Calculated properties

According to HSE06, CuKRbP [P21/m] has an average nearest-neighbor distance at the 7-coordinate K site of 3.450 Å.